Calculated properties

Te3Br (P-1, #2) by r2SCAN+rVV10 -> electron density-of-states effective mass 1.5 m_e, effective conduction band density of states (300 K) 4.4e+19 cm^-3, spacing of the two lowest CBs 0.35 eV, hole effective mass 0.37 m_e, valence band DOS mass 0.79 m_e, valence-band effective DOS at 300 K 1.7e+19 cm^-3
zirconium monosulfide (ZrS) (I41md, #109) by r²SCAN -> electron density-of-states effective mass 1.6 m_e, effective conduction band density of states (300 K) 4.9e+19 cm^-3, spacing of the two lowest CBs 0.34 eV, hole effective mass 0.16 m_e, valence band DOS mass 0.41 m_e, valence-band effective DOS at 300 K 6.5e+18 cm^-3